Computed values

With DFT (r2SCAN), we obtain for cubic ordered Cd$_{0.125}$Zn$_{0.875}$Se (F$\bar{4}$3m, cubic) a density of 5.32 g/cm³, an energy above competing phases of 12 meV/atom and a cohesive energy of 2.80 eV/atom. Calculations on tetragonal Na$_{2}$Si$_{4}$O$_{9}$ (P$\bar{4}$2$_{1}$m, tetragonal) with r²SCAN+rVV10 yield a density of 2.43 g/cm³, an energy above competing phases of 83 meV/atom and a cohesive energy of 5.94 eV/atom. In the lab, Na2Si4O9 (ertixiite, cubic) shows a density of 2.34 g/cm³ (calculated from X-ray cell). With DFT (r2SCAN), we obtain for trigonal bismuth scandium nitride (Bi$_{3}$Sc$_{9}$N$_{8}$) (P$\bar{3}$m1, trigonal) a density of 6.36 g/cm³, an energy above competing phases of 67 meV/atom, a cohesive energy of 5.83 eV/atom and a states at Fermi level of 0.19 per eV per atom. Calculations on trigonal Bi$_{2}$Mn(TeO$_{6}$)(SeO$_{4}$)$_{2}$ (P$\bar{3}$1c, trigonal) with r²SCAN+rVV10 yield a density of 5.81 g/cm³, an energy above competing phases of 53 meV/atom and a cohesive energy of 3.95 eV/atom. Calculations on orthorhombic LaNiSn intermetallic (Pnma, orthorhombic) with DFT (r2SCAN) yield a density of 7.81 g/cm³, an energy above competing phases of 3 meV/atom, a cohesive energy of 4.60 eV/atom and a states at Fermi level of 0.68 per eV per atom. Calculations on rhombohedral indium tin antimonide (InSn$_{4}$Sb) (R3m, rhombohedral) (no spin) with DFT (r2SCAN) yield a density of 5.68 g/cm³ and a states at Fermi level of 0.365 per eV per atom. With r²SCAN+U, we obtain for triclinic Mg$_{8}$V$_{15}$AsO$_{31}$N (P1, triclinic) a density of 4.28 g/cm³ and an energy above competing phases of 45 meV/atom. Calculations on tetragonal NaLa$_{2}$Sb$_{2}$Se$_{2}$I (P4/nmm, tetragonal) with r²SCAN+rVV10 yield a density of 6.02 g/cm³, a cohesive energy of 4.41 eV/atom and a states at Fermi level of 0.066 per eV per atom. With DFT (r2SCAN), we obtain for tetragonal calcium ruthenium oxide (Ca$_{39}$RuO$_{40}$) (P4/m, tetragonal) a density of 3.51 g/cm³, an energy above competing phases of 20 meV/atom and a cohesive energy of 5.66 eV/atom. Calculations on cubic sodium bismuth sulfide (NaBiS$_{2}$) (Fd$\bar{3}$m, cubic) with DFT (r2SCAN) yield a density of 5.15 g/cm³ and an energy above competing phases of -97 meV/atom. Calculations on Lu6Os7Ga16 (Fm-3m) with DFT (r2SCAN) yield a density of 11.89 g/cm³, an energy above competing phases of 75 meV/atom, a cohesive energy of 4.85 eV/atom and a states at Fermi level of 0.42 per eV per atom. With DFT (r2SCAN), we obtain for Fe2Pd5 (C2/c) a density of 10.61 g/cm³, an energy above competing phases of 32 meV/atom, a cohesive energy of 4.39 eV/atom and a states at Fermi level of 0.62 per eV per atom.